{"compound": "transition state for the gas-phase ligand-exchange reaction Ni(CH2CHCH2)2 + SiCl(CH3)3 → Ni(CH2CHCH2)Cl + Si(CH2CHCH2)(CH3)3", "system": "on the singlet surface", "method": "ωB97X-D3(BJ)", "r_Ni–C (breaking bond) [Å]": 1.95, "Mayer bond order of the breaking Ni–C bond": 1.02, "r_Si–Cl (breaking bond) [Å]": 2.28, "Mayer bond order of the breaking Si–Cl bond": 0.65, "bond-forming Ni···Cl distance [Å]": 2.21, "MBO of the forming Ni–Cl bond": 0.55}
{"compound": "gas-phase protolysis Ni(EtCp)2 + HCOOH → Ni(EtCp)(HCOO) + EtCpH", "system": "EtCpH: 1-ethylcyclopentadiene", "method": "ωB97X-D3(BJ)", "internuclear separation of the reacting Ni–C bond in the first reactant [Å]": 2.18, "Mayer bond order of the reacting Ni-C bond in the first reactant": 1.85, "atomic charge of Ni in the first reactant from Hirshfeld population analysis [e]": 0.22, "d(H–O) of the reacting bond in the second reactant [Å]": 0.97, "H-O Mayer BO (reacting bond, reactant 2)": 0.95}